Simulation summary

## Sr$_{4}$Ag$_{3}$In [Pmm2, No. 25]
r2SCAN results
magnetic moment: 0.00 μB/atom

## LiCdGe [P2$_{1}$/c, No. 14]
r2SCAN results
magnetic moment: 0.00 μB/atom

## Ge$_{2}$Se$_{3}$ [R-3m, No. 166]
optB86b-vdW results
magnetic moment: 0.00 μB/atom

## TiV$_{7}$ [R-3m, No. 166]
PBEsol results
magnetic moment: 0.00 μB/atom